compound & space group & theory & ΔH_mix relative to Cs2ScInCl6 (R-3) and K2ScInCl6 (R-3) [meV/atom] \\
\hline
CsKScInCl6 & R3 & LDA & 4.303 \\